Calculations on (C_S–V_S) pair, both in one S plane, in free-standing trigonal-prismatic (2H) monolayer WS2 with HSE06 (remark: such sites, shapes and spins missed their lab check) yield a net spin magnetic moment (q = -1) of 1 μB, a d_min(C–W) in charge state -1 of 2.02 Å, a Bader (QTAIM) charge of the C atom, q = -1 of -1.08 e, a net spin magnetic moment (q = -2) of 0.0 μB, a d_min(C–W) in charge state -2 of 1.96 Å and a Bader (QTAIM) charge of the C atom, q = -2 of -1.17 e. Calculations on Mn at the Σ9 (221)[1-10] symmetric tilt grain boundary in fcc Ir (substituting for Ir, 2.25 solute atoms per nm²) with r2SCAN + Landauer transport (remark: this method missed its lab check on pure metals' clean boundaries; what a magnetic solute adds depends strongly on the functional; may not be converged) yield a spin-up resistance-area product of 1.45 fΩ m² and a RA_↓ of 1.62 fΩ m². Calculations on an adlayer of chd on Rh(111) (1.01 nm² cell, chd: 1,3-cyclohexadiene) with rev-vdW-DF2 (remark: not checked against measurements; at best metastable in rev-vdW-DF2; a forced packing, past saturation) yield an average adsorption energy per adsorbate at a coverage of 5.0 nm⁻² (negative if bound) of -0.12 eV. Calculations on gaseous Ru(CH2CHCHCH2)(CO)3 with PBE0-D3(BJ) yield a dipole moment (magnitude) of 2.21 D, a HOMO level of -6.74 eV, a calculated frontier orbital energy gap of 5.92 eV, a ZPVE of 300.1 kJ mol⁻¹ and a standard molar entropy at 298 K of 438 J/(mol K). Calculations on the cyclo[CH2CH2CH2CH2CH2CH2CH2CH2] surface species on copper (111) with r2SCAN+rVV10//rev-vdW-DF2 (remark: the same calculation in rev-vdW-DF2 missed its lab check) yield an adsorption energy (negative values indicate binding) of -0.79 eV and an E_f (vs. CH4(g), H2(g)) of 5.39 eV. Calculations on the reaction [In(H2PO4)(H2O)5]²⁺ ⇌ [In(HPO4)(H2O)5]⁺ + H⁺ in aqueous solution (ligand, in any protonation state: phosphate) with LC-ωPBE-D3(BJ)/SMD//B3LYP-D4 with no outer waters and a literature proton hydration energy (remark: the same calculation in ωB97M-V/SMD missed its lab check; the method's mean absolute error on like measurements is 4.1 log units) yield an ionisation constant pKa at 25 °C of 1.5. Calculations on a substitutional Sn impurity at the Hf site (Sn_Hf) in hafnon (hafnium orthosilicate) (charge 0, atom: O with 1 Si at 1.63 Å, 1 Sn at 2.09 Å and 1 Hf at 2.26 Å, 2.1 Å from the defect) with PBEsol ΔSCF on r2SCAN geometries (remark: such values missed their lab check) yield an O 1s core-electron binding energy shift (ΔCEBE) relative to the pristine lattice of 0.12 eV. With ωB97M-V/SMD//B3LYP-D4, we obtain for the aqueous GeF3-SnH3 + HF reaction (Ge–Sn cleavage, GeSn cluster model) (associative pathway, 3 additional explicit waters, etchant concentration 1 mol/L) (remark: this method missed its lab check) a Gibbs energy of the fourth intermediate relative to the separated reactants (with the bond broken and a new group on the center, 25 °C) of 174.9 kJ/mol and a G(product complex) − G(separated reactants) at 25 °C of 19.6 kJ mol⁻¹. Calculations on CH2C(CH)OH(a) → CH2C(CH)O(a) + H(a) on the Ni(111) facet with RPBE//rev-vdW-DF2 (remark: not checked against measurements) yield a ΔE_rxn (species adsorbed separately) of 0.28 eV. Calculations on a Ga atom (in C4H10Ga; bonded to 2 C, and to 2 O of the surface) of the adsorbed product of the step O-H* + GaEt3 → O-GaEt2* + C2H6 on hydroxyl-covered (0001) face of alpha-Al2O3 bearing 15.3 bridged OH groups per square nanometre (surface coverage 0.73 nm⁻²) with r2SCAN ΔSCF on r2SCAN+rVV10 geometries (remark: not checked against measurements; the product may have lower forms) yield a core-level Ga 2p3/2 binding-energy shift (relative to Ga bonded to 3 C in gaseous GaEt3) of -2.05 eV, an initial-state part of the Ga 2p3/2 shift (relative to Ga bonded to 3 C in gaseous GaEt3) of -1.41 eV and a final-state (screening) part of the Ga 2p3/2 shift (relative to Ga bonded to 3 C in gaseous GaEt3) of -0.64 eV. Calculations on the gas-phase dissociative ionization e⁻ + SnF2Br2 → SnF2Br⁺ + Br + 2 e⁻ with PBE0-D3(BJ)//ωB97X-D3(BJ) (remark: not checked against measurements) yield a thermodynamic threshold energy at 0 K of 12.29 eV. Calculations on gaseous SiHBr2⁻ (singlet, anion of: dibromosilyl radical) with ωB97X-D3(BJ) yield a harmonic wave number ν̃ of vibration 1 of 6 in order of increasing energy of 97 cm-1, a harmonic wave number ν̃ of vibration 2 of 6 in order of increasing energy of 314 cm-1, a harmonic wave number ν̃ of vibration 3 of 6 in order of increasing energy of 333 cm-1, a harmonic wave number ν̃ of vibration 4 of 6 in order of increasing energy of 728 cm-1, a harmonic wave number ν̃ of vibration 5 of 6 in order of increasing energy of 744 cm-1 and a harmonic wave number ν̃ of vibration 6 of 6 in order of increasing energy of 2007 cm-1. Calculations on a short-circuited MoN(0001)/AlN(0001)/MoN(0001) capacitor with a wurtzite film and N-terminated electrodes (8 cation layers thick, NiAs-type MoN strained to match the film, abrupt interfaces, single domain) with PBEsol on r2SCAN+rVV10 geometries (remark: the same calculation in r2SCAN+rVV10 missed its lab check; an electrode reconstructed; includes any change in the interface's bonding) yield an electron barrier with polarization pointing away from the electrode minus that with it pointing toward the electrode of -0.71 eV. With rev-vdW-DF2//r2SCAN+rVV10, we obtain for the reaction N-H* + Ru(EtCp)2 → N-Ru(EtCp)* + EtCpH (Ru(EtCp)2 = bis(ethylcyclopentadienyl)ruthenium) at a full inhibitor layer of butylamine (bound by BuNH2 → C4H11N*; 1.7 per nm²), less one molecule per cell, on amorphous Si3N4, surface groups: 4.3 NH2/nm² + 4.3 NH/nm² (lateral cell area: 1.16 nm²) (remark: not checked against measurements; its edge-sharing tetrahedra may be unusually reactive; one patch of a glass that a learned potential made; the slab has a lower form) a ΔE, separated reactants → adsorbed products of 1.41 eV. With optB88-vdW//r2SCAN+rVV10, we obtain for the reaction O-H* + Ru(tmm)(CO)3 → O-Ru(CO)3(tmm·H)* (Ru(tmm)(CO)3 = tricarbonyl(trimethylenemethane)ruthenium) at a full inhibitor layer of bis(dimethylamino)dimethylsilane (bound by SiMe2(NMe2)2 + H* → SiC4H12N* + C2H7N; 1.7 per nm²) on amorphous HfO2 with 6.7×10¹⁴ OH/cm² (lateral cell area: 1.19 nm²) (remark: not checked against measurements; one patch of a glass that a learned potential made) a transition-state energy relative to the separated reactants of 1.44 eV, an activation barrier from the adsorbed state of 2.14 eV, an inhibitor-induced shift in transition-state energy (inhibited minus uninhibited surface, each at its best site) of 1.18 eV and a ΔE, separated reactants → adsorbed products of 0.91 eV. Calculations on arsenic-doped 3C-SiC (F-43m) with [As_C] = 7.6×10²⁰ cm⁻³ (1.56% of that sublattice) (regularly spaced neutral dopants, constrained to the pristine r2SCAN cell) with r2SCAN (remark: the same calculation in HSE06 missed its lab check) yield a [m_opt(SOC) − m_opt(no SOC)]/m_opt(no SOC) for the rigid-band pristine host with the same number of electrons of 0.0 %. With optB88-vdW//rev-vdW-DF2, we obtain for AlCl2F(ads) → AlClF(ads) + Cl(ads) on IrAl(110) with mixed Al/Ir termination (remark: this method puts whole depositions too far uphill) a ΔE_rxn (species adsorbed separately) of 0.08 eV. With rev-vdW-DF2, we obtain for Al(CH3)2ClI adsorbed on Al-terminated theta-CuAl2(001) a minimum adsorbate–surface Cl–Al distance of 2.42 Å, a minimum adsorbate–surface I–Al distance of 2.82 Å, a length of the Al–C bond in the adsorbed state of 1.96 Å, a length of the Al–Cl bond in the adsorbed state of 2.31 Å and a length of the Al–I bond in the adsorbed state of 2.71 Å. With HSE06-D3(BJ)//r2SCAN+rVV10, we obtain for the etch step (*O)SiF3 + HBr(g) → *OH + SiBrF3(g) (HBr breaking the last Si-O back bond; once the site has reacted with 2 HF) on amorphous SiO2 with 4.1 OH per nm² (at the Si that starts bonded to F at 1.56, F at 1.57, F at 1.57 and O at 1.60 Å, whose 1.60 Å bond breaks, 1.45 nm² cell) (remark: r2SCAN+rVV10 missed its lab check on barriers; a lower path may exist; one patch of a glass that a learned potential made; one site of one small amorphous model; the surface is metastable, as it has a lower form) an activation energy from the adsorbed state of 1.26 eV, a transition-state energy relative to the separated reactants of 0.85 eV and a backward barrier from the surface-bound products of 0.73 eV. With PBEsol + Landauer transport, we obtain for an C atom in an interstitial site of the asymmetric 86° (8 -9 1 5)/(4 -3 -1 -15) GB in hcp Ru (stability rank 3 (of 84 sites, from the most stable down) by ML interatomic potential, 0.97 solute atoms per nm² of area) (remark: the same calculation in r2SCAN missed its lab check on pure metals' clean boundaries) a RA_doped − RA_clean of -0.007 fΩ m², a specific resistance of 0.808 fΩ m², a mean electron reflectance with the (8 -9 1 5) grain as the incident side of 53.9 %, a mean electron reflectance with the (4 -3 -1 -15) grain as the incident side of 59.9 % and an area-normalized Landauer conductance of 0.7037 ×10¹⁵ S/m². With r2SCAN-D4//ωB97X-D3(BJ), we obtain for the gas-phase dissociative electron attachment e⁻ + Hf(NMe2)3(NEtMe) → Hf(NMe2)2(NEtMe) + NMe2⁻ (remark: not checked against measurements) a thermodynamic threshold energy at 0 K of 3.47 eV. Calculations on bis(ethylcyclopentadienyl)ruthenium adsorbed on a full inhibitor layer of bis(dimethylamino)dimethylsilane (bound by SiMe2(NMe2)2 + H* → SiC4H12N* + C2H7N; 2.0 per nm²) on amorphous TiO2 with 4.1×10¹⁴ OH/cm² (lateral cell area: 1.46 nm²) with rev-vdW-DF2//r2SCAN+rVV10 (remark: not checked against measurements; one patch of a glass that a learned potential made) yield an energy of molecular adsorption, with negative values meaning bound of -0.70 eV. Calculations on an O atom (bonded to 2 Ga and 1 Zn; 3.57 Å from the defect) at interstitial H (charge -1; as a hydroxyl; nearest metals Ga at 2.4 Å, Ga at 2.6 Å, Zn at 2.9 Å, In at 2.9 Å and Zn at 3.0 Å) in amorphous InGaZnO4 with LAK on r2SCAN geometries (remark: such values missed their lab check; a learned potential made the glass; it may ionize in a larger cell; metals trap two of the electrons, and in HSE06 such forms are almost never as stable as charge +1; includes a lasting rearrangement of the glass) yield a NQCC C_Q for ¹⁷O of 5.36 MHz. Calculations on AlB2-type CaGa2 (structure optimized with r2SCAN) with HSE06 (remark: the lattice has imaginary phonons at 295 K in one or more functionals) yield a ballistic conductance per unit area across the (0001) plane of 0.487 ×10¹⁵ S/m², a ballistic conductance per unit area across the (10-10) plane of 0.437 ×10¹⁵ S/m², a ballistic conductance per unit area across the (11-20) plane of 0.439 ×10¹⁵ S/m² and a ballistic conductance per unit area across the (10-11) plane of 0.459 ×10¹⁵ S/m². Calculations on the reaction SiMe3(OMe) → C4H11OSi* + H* (by C-H scission, on the surface's metal atoms; SiMe3(OMe) = methoxytrimethylsilane) on clean TiN(100) (1.16 nm² supercell, gas pressure 10 Pa) with transition-state theory on optB88-vdW//r2SCAN+rVV10 (remark: r2SCAN+rVV10 missed its lab check on sticking probabilities; assumes that the H is carried off; with estimated vibrations) yield a log10 of the site-normalized net reaction rate in s⁻¹ at 150 °C, with competing channels neglected of -7.8, a log10 of the site-normalized net reaction rate in s⁻¹ at 250 °C, with competing channels neglected of -6.7, a log10 of the site-normalized net reaction rate in s⁻¹ at 350 °C, with competing channels neglected of -5.9 and a log10 of the site-normalized net reaction rate in s⁻¹ at 450 °C, with competing channels neglected of -5.3. With one-shot HSE06 on r2SCAN+rVV10 orbitals and geometries, we obtain for a slab model of the monoclinic ZrO2 (100) surface (P21/c, free-standing, 6 cation layers) (1 O removed per 28 Å² of each surface, with 2 Cl added in place of each) (remark: not checked against measurements; the k-mesh can miss a band edge) a χ (bulk CBM, two-surface average) of 4.32 eV. Calculations on the gas-phase DEA channel GeH2(GeH3) + e⁻ → GeH2⁻ + GeH3 with CCSD(T)//ωB97X-D3(BJ) (remark: not checked against measurements) yield a thermodynamic threshold energy at 0 K of 0.85 eV. Calculations on the gas-phase dissociative electron attachment e⁻ + Ni(OAc) → Ni⁻ + OAc with CCSD(T)//ωB97X-D3(BJ) (remark: not checked against measurements) yield a thermodynamic threshold energy at 0 K of 3.10 eV. With harmonic transition-state theory on r2SCAN+rVV10//rev-vdW-DF2, we obtain for SiH3N(CH3)2(ads) → SiH2N(CH3)2(ads) + H(ads) on CoSi(100) with mixed Co/Si termination (remark: the same calculation in rev-vdW-DF2 missed its lab check on barriers; it probably has a faster way to split; the slab's lower magnetic state isn't used) a log10 of the forward rate constant in s⁻¹ at 200 °C of 12.6, a log10 of the forward rate constant in s⁻¹ at 300 °C of 12.7, a log10 of the forward rate constant in s⁻¹ at 400 °C of 12.8, a log10 of the reverse reaction rate per site in s⁻¹ at unit coverages and 300 °C of 9.7 and a log10 of the reaction probability per incident gas molecule at 300 °C of 0.0. Calculations on the gas-phase EI fragmentation pathway WO2Br + e⁻ → WO2 + Br⁺ + 2e⁻ with r2SCAN-D4//ωB97X-D3(BJ) (remark: not checked against measurements) yield a thermodynamic threshold energy at 0 K of 16.17 eV. With PBE0-D3(BJ), we obtain for the gas-phase reaction LaCl2(OSiMe3) → LaCl2 + OSiMe3 (remark: not checked against measurements) a DH_298 (bond dissociation enthalpy) of 543.8 kJ mol⁻¹ and a ΔS(298 K, 1 bar) for the reaction of 167 J/(mol K). With r2SCAN, we obtain for an In atom (bonded to 5 O; to 6 O without the defect; 3.97 Å from the defect) at an O vacancy (charge +2; the missing O was bonded to 1 In and 3 Ga; nearest metals In at 2.0 Å, Ga at 2.3 Å, Ga at 2.5 Å, Ga at 2.6 Å and Ga at 2.9 Å) in amorphous In-Ga mixed oxide with a molar In-to-Ga ratio of 1:1 (remark: not checked against measurements; a learned potential made the glass; without the cell's charged background, about 0.2 eV higher per unit of positive charge; with the core hole its sign may differ) an initial-state In 1s core-level shift (CLS) from the mean In binding energy in the defect-free film of 0.39 eV and a ΔEB(In 1s, initial state) with respect to the same site in the defect-free cell of 0.08 eV.